First-principles data

With DFT-PBEsol, we obtain for tetragonal SnCsBr₃ in No. 140 a calculated lowest direct band-gap energy E_dir of 0.422 eV.

Calculations on orthorhombic NbSi in No. 62 with DFT-r2SCAN yield a formation energy of -0.59 eV atom⁻¹.